- atomic B adsorbate on the RuAl(100) surface with Al termination: r2SCAN+rVV10//rev-vdW-DF2 (remark: the same calculation in rev-vdW-DF2 missed its lab check) formation energy with BH$_3$(g) and H$_2$(g) as reference states 0.92 eV
- the gas-phase reaction cyclo[C(CH3)(SiCl3)CHCHCHCH] → cyclo[C(CH2)CHCHCHCH] + SiHCl3: RPBE//PBE0-D3(BJ) (remark: not checked against measurements) molar enthalpy of reaction at 298 K 74.2 kJ/mol
- layer of Br adatoms on C54-TiSi$_2$(131) with Si/Ti termination (lattice constants a < b < c), 1.11 nm² cell: harmonic free energies on r2SCAN+rVV10//rev-vdW-DF2 (remark: not checked against measurements; rough, and ignores reactions) equilibrium coverage at 200 °C and 10 Pa Br$_2$ 8.1 per nm², equilibrium coverage at 300 °C and 10 Pa Br$_2$ 8.1 per nm², equilibrium coverage at 400 °C and 10 Pa Br$_2$ 8.1 per nm²
- a vacancy of W in free-standing monolayer WSe2 (2H) under 2% biaxial tension: r2SCAN+rVV10 (remark: such values missed their lab check) (+1/0) donor level above the valence band -0.06 eV, (+1/0) donor level below the conduction band 1.51 eV, charge-state transition energy E(+1/0) on the absolute vacuum scale -5.49 eV, (0/−1) acceptor level above the valence band 0.92 eV, (0/−1) acceptor level below the conduction band 0.53 eV, charge-state transition energy E(0/-1) on the absolute vacuum scale -4.52 eV
- Si segregated at the Σ3 (112)[1$\bar{1}$0] symmetric tilt grain boundary in fcc Ir, one solute atom per 0.72 nm²: DFT (r2SCAN) (remark: only its sign was checked against measurements) Δ(2γ_int) per solute atom in the Rice-Wang model, solute in the as-cleaved position (negative = embrittling) -0.54 eV, W$_{sep}$(segregated) − W$_{sep}$(clean), as-cleaved solute position -0.12 J/m2
- Al/Sc-terminated Al$_3$Sc(111) with one Al atom 2.5 Å below the surface replaced by Mg: r2SCAN+rVV10 on rescaled rev-vdW-DF2 geometries (remark: the same calculation in rev-vdW-DF2 missed its lab check on pure metals) substitutional energy of Mg at the Al site (μ_Mg and μ_Al from the pure solids) 0.69 eV, seg. energy (ref. like site at depth 4.9 Å, negative favors this site) 0.06 eV
- HfF$_4$(100) carrying one additional HfF$_4$ formula unit, reaction Hf(acac)4* → Hf(acac)4(g) at the added Hf atom (originally bonded to 6 F), 1.52 nm² cell: r2SCAN+rVV10 (remark: not checked against measurements; a state may be metastable; crowded by its periodic images) ΔE$_{des}$ of the etch product 3.17 eV
- monoclinic zirconium(IV) oxide (space group P2$_1$/c), arsenic-for-oxygen substitution, charge 0, spin 1/2, on the O site with 3 Zr at a mean 2.09 Å, about C1 symmetry, nucleus: O with 3 Zr at 2.08 to 2.23 Å, 2.6 Å from the atom with the most spin: hybrid DFT (HSE06) (remark: this charge is never the stable one) p contribution to the site's PAW-sphere spin magnetisation 0.033 electrons
- gas-phase electron-impact dissociative ionization RuI$_2$(CO)$_4$ + e⁻ → RuI$_2$(CO)$_3$⁺ (rearranged) + CO + 2e⁻: B2GP-PLYP-D3(BJ)//ωB97X-D3(BJ) (remark: not checked against measurements) thermochemical threshold at 0 K 9.60 eV
- underdense amorphous InGaZnO$_4$ of density 5.53 g/cm³, O atom (bonded to 2 In and 2 Zn; 3.85 Å from the defect) at an O vacancy (charge 0; the missing O was bonded to 3 In and 1 Ga; nearest metals In at 2.2 Å, Ga at 2.2 Å, In at 2.4 Å, In at 2.8 Å and In at 3.0 Å): HSE06 on r2SCAN geometries (remark: such values missed their lab check; a learned potential made the glass) ¹⁷O quadrupole coupling constant (C_Q) -3.77 MHz
- a-In-Zn-O (cation ratio In:Zn = 1:2), Zn atom (bonded to 4 O; 2.54 Å from the defect) at an O vacancy (charge +2; the missing O was bonded to 1 In and 3 Zn; nearest metals In at 2.3 Å, Zn at 2.4 Å, Zn at 2.5 Å, Zn at 2.7 Å and Zn at 3.3 Å): LAK on r2SCAN geometries (remark: such values missed their lab check; a learned potential made the glass) C_Q (e²qQ/h) of ⁶⁷Zn 32.4 MHz
- transition state in the aqueous cleavage of the Sn-O bond of Sn(OH)3-OSn(OH)3 (a cluster model of SnO2) by water, 2 further explicit waters, in pure water, hydrolysis; at this point: Sn-O breaks: B3LYP-D4/C-PCM length of the Sn–O bond to the leaving group 3.422 angstrom, imag. freq. (abs. value) 32 cm-1
- wurtzite GaN (space group P63mc), Ce on Ga's site, with the pure elements as reservoirs: rev-vdW-DF2 with HSE06 band edges (remark: not checked against measurements) defect formation energy at mid-gap -0.08 eV, q minimizing the formation energy E$_f$(q) at E$_F$ = E$_g$/2 above the VBM 1 e
- adsorbed H atom on CH$_3$-precovered Mo(110), CH$_3$ precoverage 5.3 × 10¹⁴ cm⁻², 1.12 nm² cell: rev-vdW-DF2 (remark: this method missed its lab check on clean surfaces) formation energy referenced to gas-phase H$_2$ -0.63 eV, ΔE$_{ads}$ relative to the clean surface (positive = weaker adsorption) 0.07 eV
- gas-phase reaction Ti(NHtBu)(NMe2)3 → Ti(NMe2)3 + NHtBu: ωB97M(2)//PBE0-D3(BJ) (remark: not checked against measurements) DH_298 (bond dissociation enthalpy) 369.8 kJ/mol
- a-In-Zn-O (cation ratio In:Zn = 1:1), O atom (bonded to 2 In and 1 Zn; to 2 In and 2 Zn without the defect; 3.33 Å from the defect) at an O vacancy (charge +2; the missing O was bonded to 1 In and 3 Zn; nearest metals Zn at 2.3 Å, Zn at 2.3 Å, Zn at 2.5 Å, In at 2.5 Å and Zn at 3.0 Å): DFT (r2SCAN) (remark: not checked against measurements; a learned potential made the glass; without the cell's charged background, about 0.2 eV higher per unit of positive charge; with the core hole its sign may differ) initial-state chemical shift of the O 1s binding energy from its mean in the defect-free film -0.13 eV, change in the atom's initial-state O 1s binding energy on introducing the defect 0.30 eV
- SrCu2Ge2 (space group I4/mmm), r2SCAN structure: LAK + Boltzmann transport with a constant mean free path (remark: the same calculation in r2SCAN missed its lab check) ordinary Hall coefficient R$_0$ at 295 K in a weak field parallel to a (negative for electron-like carriers) 1.22 ×10⁻¹⁰ m³/C, low-field ordinary Hall coefficient R$_H$ at 295 K for B ∥ c -0.499 ×10⁻¹⁰ m³/C, orientation-averaged normal Hall coefficient at 295 K (low field, negative for n-type conduction) 0.648 ×10⁻¹⁰ m³/C
- α-germanium(II) selenide (space group Pnma), copper-for-germanium substitution: hybrid DFT (HSE06) nearest-neighbour distance d$_{NN}$ of Cu (neighbour: Se), charge 0 2.33 angstrom, Cu dopant offset from the lattice site at q = 0 0.86 angstrom, nearest-neighbour distance d$_{NN}$ of Cu (neighbour: Se), charge -1 2.33 angstrom, Cu dopant offset from the lattice site at q = -1 0.96 angstrom
- bond-breaking step HCO* → CH* + O* on carbon-precovered rhodium (111), 4.0 C nm⁻², 1.01 nm² cell: r2SCAN+rVV10//rev-vdW-DF2 (remark: not checked against measurements; the slab's lower magnetic state isn't used) reaction energy at infinite separation of the adsorbed species -0.07 eV
- stack of α-In2Se3-type In2S3 (fourfold side down), α-In2Se3-type In2S3 (fourfold side down) and α-In2Se3-type In2S3 (fourfold side up) (bottom to top) in AbBcA BcCaB CbAaC stacking, sites lettered from the bottom, anions in capitals: DFT (LDA) (remark: not checked against measurements; rough, as the gap is nearly or fully closed; the LDA lacks long-range dispersion) E$_b$ per interface 10.19 meV Å⁻²
- As$_2$Se$_3$ (diarsenic triselenide) (space group C2/m), tungsten-for-arsenic substitution, on the 4i site with 6 Se neighbours at a mean 2.68 Å: r2SCAN+rVV10 (remark: the spin is unsure) m$_{loc}$(W), q = -4, PAW-sphere projection 0.78 μ_B
- CoCp(CO)2 adsorbed on bare Cu2O(111), coverage 0.81 per nm², intact: r2SCAN+rVV10 (remark: the surface is metastable, as it has a lower form; a bond of the surface opens) E$_{def}$(surface) 3.01 eV, adsorbate distortion energy 2.43 eV, interaction energy of the strained adsorbate and surface in the distortion/interaction analysis -7.28 eV, adsorption energy contribution from nonlocal vdW correlation -0.67 eV
- gaseous AlBr3(C2H4)⁺, doublet, cation of: tribromo(ethylene)aluminium: ωB97X-D3(BJ) max. Hirshfeld spin on any one Br atom 0.50, Hirshfeld spin population on the ethylene ligand 0.00
- an isolated pair of neutral Sb and Cs atoms, lowest electronic state found, head-on collision, by centre-of-mass energy: scalar-relativistic Hartree-Fock (remark: not checked against measurements) r$_{min}$(E = 1 eV) 2.801 angstrom, r$_{min}$(E = 3 eV) 2.486 angstrom, r$_{min}$(E = 10 eV) 2.032 angstrom, r$_{min}$(E = 30 eV) 1.686 angstrom, r$_{min}$(E = 100 eV) 1.324 angstrom, r$_{min}$(E = 300 eV) 1.028 angstrom
- H_i near the a-Al$_2$O$_3$/a-InGaZn$_4$O$_7$ interface, 0.8 Å into the amorphous Al2O3 from interface 1, bonded to 1 O at charge +1, bonded to 1 Ga at charge -1: hybrid DFT (HSE06) (remark: one site in one model; one charge is only metastable; includes a wider rearrangement of the stack; this method missed its lab check) defect level (+1/-1) above E$_V$ of a-InGaZn$_4$O$_7$ 3.03 eV, CTL (+1/-1) depth below the a-InGaZn$_4$O$_7$ CBM -0.56 eV, defect level (+1/-1) above E$_V$ of a-Al$_2$O$_3$ 2.93 eV, CTL (+1/-1) depth below the a-Al$_2$O$_3$ CBM 2.51 eV
- diamond cubic Si (space group Fd-3m), Nb on Si's site, charge 0, spin 1/2, about D2d symmetry, nucleus: Nb with 4 Si at 2.51 to 2.52 Å, part of the defect and with the most spin: r2SCAN on HSE06 geometries (remark: transition-metal guests' couplings missed their lab check; much of the isotropic part may be the PAW potential's error; the PAW potential put a test molecule's isotropic part far off; the orbital term is left out, and may be large; in a test radical the isotropic part was over 25% off the all-electron value) ⁹³Nb isotropic hyperfine coupling constant -0.58 MHz
- gaseous Si2H4⁻, doublet, anion of: disilene: ωB97X-D3(BJ) Hirshfeld charge on each SiH$_2$ group -0.50 e, Hirshfeld spin density on each SiH$_2$ group 0.50
- splitting of the cyclic adsorbate CH$_2$CH$_2$CHCHCH into adsorbed CpH and one hydrogen adatom on the silicon-terminated (10$\bar{1}$2) facet of TaSi$_2$: rev-vdW-DF2 (remark: not checked against measurements) reaction energy at infinite separation of the adsorbed species 0.25 eV
- indium-doped wurtzite Al$_{0.83}$Sc$_{0.17}$N (2.08% of cation sites), stress-free, one quasi-random Al39Sc8InN48 cell: r2SCAN+rVV10 (remark: the same calculation in HSE06 missed its lab check) calculated energy gap (counting any defect levels) 4.24 eV
- dissociative ionization of gas-phase MoCl$_5$(OH) by electron impact to give MoCl$_4$(OH)⁺ + Cl + 2e⁻: PBE0-D3(BJ)//ωB97X-D3(BJ) (remark: not checked against measurements) thermochemical threshold at 0 K 10.27 eV
- gaseous Al(N(CH3)2)Cl2, 10 Pa in 100 Pa of N2: unimolecular rate theory on ωB97M(2)//PBE0-D3(BJ) (remark: the same calculation in ωB97M-V missed its lab check on main-group rates) log₁₀ of the overall single-step unimolecular decomposition rate (s⁻¹) at 100 °C -10.5, log₁₀ of the overall single-step unimolecular decomposition rate (s⁻¹) at 200 °C -5.4, log₁₀ of the overall single-step unimolecular decomposition rate (s⁻¹) at 300 °C -2.1, log₁₀ of the overall single-step unimolecular decomposition rate (s⁻¹) at 400 °C 0.2, temperature where the summed rate of all one-step unimolecular decomposition channels equals 0.01 s⁻¹ 305 °C
- β-Si$_3$N$_4$(0001) (6.0 NH$_2$/nm², 6.0 NH/nm²), C atom (in C3H9AlNO; bonded to H, O and 2 C) of the adsorbed product of the step N-AlMe(OiPr)* + NH3 → N-Al(NH2)(OiPr)* + CH4 (earlier: AlMe2(OiPr) monomer binds at N-H and loses Me as CH4), coverage 0.67 per nm²: PBEsol ΔSCF on r2SCAN+rVV10 geometries (remark: its lab check passed, but had no case like this; the product may have lower forms) C 1s binding energy (referenced to the vacuum level of the adsorbate-free surface, calibrated to one measured line) 290.42 eV